We ran PBE on Br1 Cu1 Hg1 S1 (Pmma) (remark: doubtful) and found that its hole mass (harmonic mean over directions) is 1.040 m_e.
We ran PBEsol on Ge4 S3 Se1 (Pm) and found that its hole mass (harmonic mean over directions) is 0.459 m_e.